First-principles data

The (10-10) facet of wurtzite CdS [P63mc] (14.6 Å slab) was studied in Stillinger-Weber (force field), where its surface energy γ equals 0.80 J m⁻². Within PET-OMAD-S (machine-learned potential), the (11-20) surface of Si2CGe [P3m1] (3.5 Å film) is found to have a surface energy γ of 0.62 J m⁻². Within DFT (LDA), the (100) facet of ordered Ga0.5Al0.5As [Pmn21] (8.1 Å slab) (remark: doubtful: it includes the strain energy of another functional's geometry) is found to have a surface energy γ of 0.84 J m⁻². Within PET-OMat-S (machine-learned potential), the (11-20) facet of ordered Mg0.25Cd0.75Te [R3m] (6.9 Å slab) is found to have a surface energy γ of 0.24 J m⁻². The (110) facet of LiH [Fm-3m] (9.9 Å slab) was studied in PBE+D3 (remark: doubtful: it includes the strain energy of another functional's geometry), where its surface energy γ equals 1.00 J m⁻². Within DFT-PBE, the (11-20) surface of NbMoN2 [P63/mmc] (4.4 Å film) is found to have a surface energy γ of 2.57 J m⁻². Within DFT-PBE, the (11-20) surface of CuAl3 [R-3m] (8.5 Å film) is found to have a surface energy γ of 0.97 J m⁻². Within PET-OMat-S (machine-learned potential), the (110) facet of NaLiGaH2 [I4mm] (8.5 Å slab) is found to have a surface energy γ of 0.22 J m⁻². The (11-20) surface of MgCdZn2S4 [P3m1] (9.8 Å film) was studied in DFT-PBEsol, where its surface energy γ equals 0.46 J m⁻². The (100) facet of TaWMo [Fmm2] (6.4 Å slab) was studied in DFT (r2SCAN) (remark: doubtful: it includes the strain energy of another functional's geometry), where its surface energy γ equals 3.78 J m⁻². Experiment gives NaCl (Fm-3m) a surface energy of 0.3 J/m² (in air, splitting). Within PBE+D4, the (110) surface of rock-salt NaCl [Fm-3m] (15.8 Å film) (remark: doubtful: it includes the strain energy of another functional's geometry) is found to have a surface energy γ of 0.42 J m⁻². Within DFT-PBE, the (100) surface of InBi [P4/nmm] (5.0 Å film) is found to have a surface energy γ of 0.28 J m⁻².